Calculated properties

When triclinic palladium molybdenum selenide Pd15MoSe32 (#2) is calculated with DFT (r2SCAN), the modulus of rigidity is 29 GPa and the Young's modulus E is 74 GPa. When rhombohedral hafnium niobium nitride Hf4NbN5 (#166) is calculated with DFT (r2SCAN), the magnetization M is 0.00 μB per atom. We ran DFT (r2SCAN) on the (321) surface of CaZn11 (I41/amd) and found that its surface energy per unit area is 1.11 J/m². We ran DFT (r2SCAN) on Co3Ni8 (C2/m) and found that its formation enthalpy is 0.00 eV atom⁻¹. We ran HSE06+D3 on cubic Mo7TeF48 (#229) and found that its volume per atom is 18.4 Å³/atom. We ran hybrid DFT (HSE06) on CaFe2O4-type BaEr2O4 and found that its crystallographic density Dx is 8.42 g/cm3 and its ΔE vs. competing phases is -13 meV atom⁻¹. When tetragonal scandium selenide Sc10Se19 (#86) is calculated with r2SCANh, the magnetization M is 0.00 μB per atom. We ran the study of a defect (r2SCAN+rVV10, against HSE06's band edges, with one trapped carrier's self-interaction removed) on interstitial H in NaAgCl4 (P21/c) and found that its defect formation energy at mid-gap under the most favorable growth conditions is 0.33 eV. We ran hybrid DFT (HSE06) on monoclinic CuAlSeS (#9) and found that its calculated band gap is 2.70 eV. When hexagonal Nb2Co3Ga intermetallic (#194) is calculated with DFT (r2SCAN), the magnetization M is 1.07 μB per atom. We ran DFT (r2SCAN) on a (001) slab of monoclinic Nd2O2(O2) (#12) and found that its surface energy per unit area is 0.96 J/m². When orthorhombic palladium tin antimonide Pd4SnSb (#62) is calculated with DFT (r2SCAN), the formation enthalpy is -0.47 eV atom⁻¹. We ran r2SCAN+rVV10 on rhombohedral sodium bismuth telluride NaBiTe2 (10-14) (#166) and found that its surface energy per unit area is 0.35 J/m². We ran DFT (r2SCAN) on orthorhombic scandium zirconium nitride ScZr2N2 (103) (#71) and found that its r2SCAN E_ads(NH3, molecular) is -0.88 eV. We ran DFT (r2SCAN) on tetragonal Ti4ZnIn3 intermetallic (#123) and found that its largest site-resolved magnetic moment is 0.81 Bohr magnetons, its magnetization is 0.00 T, its absolute spin polarisation at the Fermi level is 0.00 % and its energetic preference for ferromagnetism over the lowest-lying alternative ordering is -6 meV per magnetic atom. When NiWO4 (P2/c) is calculated with r2SCAN+U, the crystallographic density Dx is 7.91 g/cm3 and the ΔE vs. competing phases is -62 meV atom⁻¹. We ran the study of adsorption in HSE06 (starting from r2SCAN's structures) on a (001) slab of tetragonal Nb5W3 intermetallic (#123) (remark: on one of two sides that nearly tie) and found that its O adsorption energy (HSE06) is -2.06 eV, its N adsorption energy (HSE06) is -3.08 eV and its difference in adsorption energies (N minus O) at the HSE06 level is -1.019 eV. When tetragonal titanium cobalt germanide TiCo4Ge3 (101) (#123) is calculated with DFT (r2SCAN), the workfunction is 3.89 eV. When Heusler LiNi2Ge (Fm-3m) is calculated with DFT (r2SCAN), the crystallographic density Dx is 7.38 g/cm3, the ΔE vs. competing phases is 7 meV atom⁻¹, the cohesive energy (E_coh) is 4.00 eV atom⁻¹ and the density of states at the Fermi energy is 0.63 per eV per atom. We ran r2SCAN+U on cubic barium nickel uranium oxide Ba2NiUO6 (#225) and found that its bulk modulus is 125 GPa. We ran r2SCAN+rVV10 on rhombohedral Ag2CdIn2Sn intermetallic (#160) and found that its modulus of rigidity is 15 GPa and its Young's modulus E is 42 GPa. When tetragonal FeGa2Al6 intermetallic (#125) is calculated with DFT (r2SCAN), the crystallographic density Dx is 3.98 g/cm3, the ΔE vs. competing phases is 115 meV atom⁻¹, the cohesive energy (E_coh) is 3.53 eV atom⁻¹ and the density of states at the Fermi energy is 0.37 per eV per atom. When LiMgPdSn-type MnFeCoGa is calculated with the study of a magnetic slab (r2SCAN), the m_surf − m_bulk for the most magnetic element is 0.70 Bohr magnetons. When tetragonal cesium strontium bromide Cs2SrBr4 (#139) is calculated with DFT (r2SCAN), the bulk modulus is 15 GPa. When orthorhombic copper ruthenium oxide CuRuO4 (#30) is calculated with r2SCAN+rVV10, the formation enthalpy is -0.90 eV atom⁻¹. When monoclinic lithium tantalum vanadium oxide Li60Ta11VO60 (#12) is calculated with DFT (r2SCAN), the formation enthalpy is -2.51 eV atom⁻¹. We ran r2SCAN+U+rVV10 on tetragonal Cu3SiO4 (#121) and found that its volume per atom is 10.9 Å³/atom. When cubic cobalt aluminum silicide Co4Al3Si (#229) is calculated with DFT (r2SCAN), the formation enthalpy is -0.53 eV atom⁻¹. We ran DFT (PBEsol) on hexagonal CoAl6Sn2 intermetallic (#189) and found that its magnetization M is 0.00 μB per atom. When rhombohedral ZnGaPS (#160) is calculated with HSE06+D3, the calculated min. direct gap is 2.95 eV, the calculated E_gap with SO coupling is 2.76 eV, the crystallographic density Dx is 4.21 g/cm3 and the ΔE vs. competing phases is 29 meV atom⁻¹. We ran HSE06 with spin-orbit coupling where it matters, at 300 K on monoclinic ordered CdGeAs0.5P1.5 (#5) and found that its HSE06 density-of-states hole mass mdh is 0.32 m₀. We ran DFT (r2SCAN) on triclinic Ca7Zn24GeO32 (1-10) (#1) (remark: may be polar) and found that its surface energy per unit area is 0.85 J/m².